Simulation summary

| Formula | Theory | Remark | Activation barrier relative to the adsorbed reactant [eV] | Apparent activation barrier, referenced to the gas-phase reactant [eV] |
|---|---|---|---|---|
| *AlHF₂ → *AlHF + *F on the Al/Rh-terminated RhAl(110) facet | r2SCAN+rVV10//rev-vdW-DF2 | the same calculation in rev-vdW-DF2 missed its lab check | 1.09 | -1.94 |